First-principles data

H2O adsorbed on a full inhibitor layer of bis(dimethylamino)dimethylsilane (bound by SiMe2(NMe2)2 + H* → SiC4H12N* + C2H7N; 2.1 per nm²) on amorphous SiO2 surface bearing 4.1 OH groups per nm² (1.45 nm² cell) was studied in rev-vdW-DF2//r2SCAN+rVV10 (remark: r2SCAN+rVV10 missed its lab check on layers' densities and losses; one patch of a glass that a learned potential made; the slab has a lower form), where its adsorption energy of the intact molecule, negative when bound equals -0.63 eV.